Calculated properties

At the r2SCAN+rVV10 level, the (001) surface of Se5S (C2/c) shows an ionization energy of 5.39 eV.

According to DFT (r2SCAN), the (01-12) surface of Hg3IrO6 (R-3) has an ionization energy of 6.14 eV.

According to DFT (r2SCAN), the (310) CdAlSiAs₃ surface (No. 20) has an ionization energy of 5.37 eV.

At the r2SCAN+rVV10 level, the (011̄1) Ag₂MgTe₂ surface (No. 164) shows an ionization energy of 5.01 eV.

According to r2SCAN+rVV10, the (001) MgHg₂CdSe₄ surface (No. 121) has an ionization energy of 5.92 eV.

At the DFT (r2SCAN) level, the (111) surface of CsAlSi16 (Fd-3m) shows an ionization energy of 3.87 eV.

At the DFT (r2SCAN) level, the (011̄2) lithium metaborate surface (No. 166) shows an ionization energy of 7.37 eV.

At the DFT (r2SCAN) level, the (110) Mg₄V₆N₁₂Te surface (No. 217) shows an ionization energy of 5.70 eV.